Calculated properties

formula & system & functional & remark & ω_harm (intensity-weighted mean) [cm-1] & harmonic wavenumber after deuteration (H → D) [cm-1] \\
\hline
hydroxylated (101) face of α-cristobalite SiO₂ with 4.9 OH nm⁻² present as single silanols & band of the antisymmetric Ga-C stretch of CH3 bonded to Ga (2 modes per cell) at the reacting site after the step Hf-O-H* + GaMe3 → Hf-O-GaMe2* + CH4 (earlier: HfCl4 binds at O-H and loses Cl as HCl, then H2O replaces the grafted group's Cl with OH, releasing HCl (three times)), computational cell 1.6 nm² in area & r2SCAN+rVV10 & such values missed their lab check in r2SCAN+rVV10; the product may have lower forms; less sure, as it couples to atoms that were held & 608 & 575 \\